HSE06 predicts that the (112̄0) facet of AlZnPdBa [R3m] (film 8.7 angstroms in thickness) (remark: doubtful: it includes the strain energy of another functional's geometry) has a surface energy per unit area of 0.78 J m-2.
AM05 predicts that the (100) surface of inverse trirutile Cr2WO6 [P42/mnm] (9.1 Å film) (remark: not the ground state; doubtful: it includes the strain energy of another functional's geometry) has a surface energy per unit area of 1.24 J m-2.
r2SCAN+rVV10 gives the (001) facet of Cu₈AgPt₃ [C2/m] (film 19.2 angstroms in thickness) (remark: doubtful: the cells may differ in a second way, such as a distortion that only some of them made, so their differences needn't come from the stated change) a surface energy per unit area of 1.97 J m-2.
HISS gives the (010) surface of Ti2TaAl3 [Cmmm] (11.9 Å film) (remark: doubtful: it includes the strain energy of another functional's geometry) a surface energy per unit area of 1.87 J m-2.
EAM (force field) predicts that the (010) facet of Ni₅Pt₆Co [Cmmm] (film 17.1 angstroms in thickness) has a surface energy per unit area of 2.49 J m-2.
MACE-MPA-0 (machine-learned potential) gives the (010) facet of Al₂Fe₂La₂C [C2/m] (film 10.5 angstroms in thickness) a surface energy per unit area of 1.22 J m-2.
r2SCAN+SOC gives the (110) facet of Al₂RhTa [P4/mmm] (film 4.1 angstroms in thickness) a surface energy per unit area of 2.01 J m-2.
PBEsol predicts that the (0001) facet of Mo₃V₄ [R3̄m] (film 18.6 angstroms in thickness) has a surface energy per unit area of 3.25 J m-2.
r2SCAN gives the (112̄0) facet of SnPtMg₂ [P6₃/mmc] (film 11.5 angstroms in thickness) a surface energy per unit area of 0.88 J m-2.
HSE06 predicts that the (101̄0) facet of InAgPd₂Sc₄ [R3̄m] (film 6.8 angstroms in thickness) (remark: doubtful: it includes the strain energy of another functional's geometry) has a surface energy per unit area of 1.31 J m-2.
PET-OMAD-S (machine-learned potential) predicts that the (010) facet of ordered In₀.₂Ga₀.₄Al₀.₄Sb [Cm] (film 8.8 angstroms in thickness) has a surface energy per unit area of 0.52 J m-2.
LDA predicts that the (010) facet of ordered Mg₀.₅Cd₀.₅S [Pmmn] (film 15.9 angstroms in thickness) (remark: doubtful: it includes the strain energy of another functional's geometry) has a surface energy per unit area of 0.55 J m-2.
PBEsol predicts that the (11-20) surface of K4NaAt5 [R-3m] (5.0 Å film) has a surface energy per unit area of 0.15 J m-2.
r2SCAN gives the (001) surface of TiTa6W5 [Immm] (6.8 Å film) a surface energy per unit area of 3.08 J m-2.
LDA gives the (110) surface of TiMnPtAl [F-43m] (4.2 Å film) (remark: doubtful: it includes the strain energy of another functional's geometry) a surface energy per unit area of 2.57 J m-2.
HSE06 predicts that the (112̄0) facet of ordered In₀.₇₅Al₀.₂₅As [P3m1] (film 10.5 angstroms in thickness) has a surface energy per unit area of 0.49 J m-2.